Computed values

NbIr3Al2 in P4/mmm / r2SCAN / Drude plasma energy ħΩ_p: 6.12 eV / vF,rms: 8.62 ×10⁵ m/s / product of resistivity and mean free path: 11.8 ×10⁻¹⁶ Ω m² / minimum plasma energy ħω_p: 5.94 eV / maximum plasma frequency: 6.20 eV / best-axis ρλ: 10.9 ×10⁻¹⁶ Ω m²
Y5Cu2Ag in I4/mcm / r2SCAN / Drude plasma energy ħΩ_p: 2.08 eV / vF,rms: 2.15 ×10⁵ m/s / product of resistivity and mean free path: 26.7 ×10⁻¹⁶ Ω m² / minimum plasma energy ħω_p: 2.00 eV / maximum plasma frequency: 2.12 eV / best-axis ρλ: 25.7 ×10⁻¹⁶ Ω m²
La2NiGa7 in P4mm / r2SCAN / Drude plasma energy ħΩ_p: 3.21 eV / vF,rms: 6.31 ×10⁵ m/s / product of resistivity and mean free path: 33.3 ×10⁻¹⁶ Ω m² / minimum plasma energy ħω_p: 2.03 eV / maximum plasma frequency: 3.66 eV / best-axis ρλ: 26.6 ×10⁻¹⁶ Ω m²
MgZn5 in Cmmm / r2SCAN / Drude plasma energy ħΩ_p: 9.13 eV / vF,rms: 13.5 ×10⁵ m/s / product of resistivity and mean free path: 8.24 ×10⁻¹⁶ Ω m² / minimum plasma energy ħω_p: 8.44 eV / maximum plasma frequency: 9.58 eV / best-axis ρλ: 7.53 ×10⁻¹⁶ Ω m²